HSE06 hybrid DFT gives the (11-20) facet of Ti<sub>4</sub>SnC<sub>2</sub>Se [P-6m2, #187] (film 6.4 angstroms in thickness) a work function of 3.73 eV.